Simulation summary

1. PtAu₅Ag₄ (space group P4/mmm, No. 123): r2SCAN atomic volume 17.1 A^3/atom